First-principles data

Task: estimate the vdW-DF2 result for trifluoroacetylacetone (enol) adsorbed on bare Mo(110) (undissociated, 0.89 molecules/nm²).
Answer: min. d(O–Mo), adsorbate O to surface Mo 2.16 Å

Task: estimate the HSE result for interstitial Ta in galena (PbS) (Fm-3m) (remark: a lower state may be missing; a further charge may be stable; this method missed its lab check).
Answer: most positive stable charge 5 e and lowest stable net charge 0.00 e

Q: What does one-shot HSE06 on r2SCAN+rVV10 orbitals and geometries give for a free-standing (0001) film of 3 cation layers cut from wurtzite (P63mc) GaN (2×2 cell, with 3 × (F⁻ added on the positive face and H⁺ added on the negative face) per 35 Å² cell) (remark: this method missed its lab check; sensitive to the arrangement of H; the k-mesh can miss a band edge)?
A: The bulk-referenced IP on the positive side of the polarization is 8.03 eV and the ionization energy (IE) from the bulk VBM at the face with negative polarization charge is 4.91 eV.

Q: What does rev-vdW-DF2//r2SCAN+rVV10 give for the reaction Ge2H6(g) + H* → GeH3* + GeH4(g) (exchange with a surface group; the molecule's Ge atom gives one of its own H atoms to the leaving group, and takes the surface's) at a surface Si atom at a step's edge on H-covered Si(001)-2×1 with unrebonded SB steps (4.73 nm² cell) (remark: not checked against measurements)?
A: The reactant adsorption energy (negative if bound) is -0.33 eV, the E_rxn (separated products vs. separated reactants) is 0.01 eV, the pre-desorption reaction energy, from separated reactants to adsorbed products is -0.20 eV and the desorption energy of the volatile product is 0.21 eV.

Q: What does r2SCAN+rVV10 give for TiO₂ in its rutile form ((110) film clamped to the lattice of IrO2, space group Cmm2) (remark: not checked against measurements)?
A: The strain-induced energy change ΔE from the zero-stress state is 140.2 meV per formula unit, the average in-plane stress (tensile positive) is 6.7 GPa, the in-plane film strain due to the basal lattice mismatch (positive if tensile) is -2.40 % and the in-plane film strain due to the mismatch in c (positive if tensile) is 7.12 %.

Q: What does a collision-limit estimate on ωB97M(2)//PBE0-D3(BJ) give for the gas-phase reaction InMe2(NCO) → InMe2 + NCO (remark: not checked against measurements)?
A: The upper limit of log10 k∞ (k∞ in s⁻¹) at 200 °C is -27.1, the upper limit of log10 k∞ (k∞ in s⁻¹) at 300 °C is -19.2 and the upper limit of log10 k∞ (k∞ in s⁻¹) at 400 °C is -13.6.

Q: What does DD-r2SCAN give for the Hᵢ-Hᵢ complex in monoclinic hafnium oxide (total magnetization (μB): 0 for q = +2, 1 for q = +1) (remark: one charge is never the lowest (negative U); the pair isn't bound at some charges)?
A: The (+2/+1) level relative to the valence band maximum is 5.84 eV and the (+2/+1) level's depth below the conduction band minimum is 0.74 eV.

Q: What does LDA on r2SCAN+rVV10 geometries give for an unsupported (111) nanosheet comprising 2 cationic layers of c-ZrO₂ (Fm-3m) (unpassivated, symmetry enforced) (remark: not checked against measurements; keeps its phase only while its symmetry is held)?
A: The E_surf (mean of both faces) is 1.23 J/m2, the total energy relative to the bulk m-phase (P21/c) is 953.2 meV per cation and the absolute vacuum-level difference between the two surfaces is 0.00 eV.

Task: estimate the r²SCAN result for P-4m2 Si₃Ge with 3.8×10²⁰ In atoms/cm³ occupying 1.04% of the Si positions (ordered alloy, periodic array of neutral dopants, site beside 2 Si and 2 Ge, at the undoped r2SCAN lattice, site symmetry mm2, no spin-orbit coupling) (remark: not checked against measurements; another form is close in energy, and other methods may prefer it).
Answer: zone-folding-corrected Fermi velocity ratio vF(doped)/vF(undoped band) 0.92, unfolded spectral weight at the Fermi wave vector kF 74 %, In character of the band at the Fermi surface 7.1 % and band weight on replaced host atom (undoped, at FS) 0.7 %

Task: estimate the HSE06 (partly with r2SCAN force constants) + T-matrix and Boltzmann transport result for a vacancy on O's site in MgO (Fm-3m) (charge +2, no free-carrier scattering) (remark: the same calculation in r2SCAN missed its lab check on dopants that give free carriers; the defect's scattering is probably a little low; a lower structure may have been missed; this charge state may not be the stable one).
Answer: defect density threshold for 10% suppression of κph at room temperature 3.8e+19 cm⁻³ and defect density threshold for 50% suppression of κph at room temperature 5.7e+20 cm⁻³

Task: estimate the r2SCAN+rVV10 result for (Al, Sc)-codoped HfO₂ in the antipolar Pbca structure (3.12% and 3.12% cation substitution, respectively, with compensating vacancies at 1.56% of O sites) (stress-free, Hf₃₀AlScO₆₃ SQS supercell, one configuration) (remark: not checked against measurements).
Answer: ΔE vs. Pca2_1 -15.8 meV per formula unit

Q: What does rev-vdW-DF2//r2SCAN+rVV10 give for the etch step *Cu + *I → CuI(g) (the Cu is an adatom, and takes I from the terrace) on Cu(111) with 1.1 I/nm² on the terrace (surface unit cell of 0.88 nm²) (remark: not checked against measurements; a higher saddle may lie on the way)?
A: The activation barrier is 0.04 eV, the reverse activation barrier relative to the adsorbed products is 0.12 eV and the maximum energy climb along the path through desorption, from any state to a later one is 2.58 eV.

Q: What does r²SCAN give for an O atom (bonded to 3 In and 1 Zn at 1.94 to 2.18 Å) in InGaZnO₄ (amorphous, low density, 5.53 g/cm³) (quenched sample no. 8, free of defects) (remark: such values missed their lab check; a learned potential made the glass)?
A: The electric quadrupole coupling constant C_Q of the O-17 nucleus is -2.39 MHz and the electric-field-gradient (EFG) asymmetry η is 0.46.

Q: What does scalar-relativistic r2SCAN give for an isolated Zn⁰–Zr⁰ atom pair (lowest-lying state found, taken as positive with the positive pole at Zr)?
A: The net electric dipole at a pair distance of 0.3 Å is 2.23 D, the net electric dipole at a pair distance of 0.35 Å is 2.49 D, the net electric dipole at a pair distance of 0.4 Å is 2.81 D, the net electric dipole at a pair distance of 0.45 Å is 3.94 D, the net electric dipole at a pair distance of 0.5 Å is 3.24 D and the net electric dipole at a pair distance of 0.6 Å is 4.38 D.

Q: What does r2SCAN + T-matrix and Boltzmann transport give for a Na(Al) center in aluminum nitride (q = -2, without phonon-carrier scattering, orientational average) (remark: this method missed its lab check on dopants that give free carriers; the defect's scattering is probably a little low)?
A: The defect density threshold for 10% suppression of κph at room temperature is 7.1e+18 cm⁻³ and the defect density threshold for 50% suppression of κph at room temperature is 1.1e+20 cm⁻³.

Task: estimate the HSE result for a Co(Zn) center in zinc oxide.
Answer: dNN(Co–O) at q = +1 1.86 Å and Δr(Co) from the lattice site, q = +1 0.02 Å